| formula | case | functional | remark | net Bader charge of the nitrogen atom in the ground state [e] | Bader charge of N with the core hole (hole charge included) [e] |
|---|---|---|---|---|---|
| NH2/NH-terminated a-Si3N4 (4.3 NH2 nm⁻², 4.3 NH nm⁻²) | surface N atom (bonded to 2 H and Si, and to Ti of the adsorbate; donating 2 H bonds to N; 0.8 Å below the adsorbate-free surface's top heavy atom) beside intact adsorbed Ti(NMe2)4, adsorption density 0.86 nm⁻² | r²SCAN on r²SCAN+rVV10 geometries | one small patch, and a learned potential made the glass; the surface is metastable, as it has a lower form; partly dissociated, with a bond stretched by over 18%; a bond of the surface opens | -1.74 | -1.49 |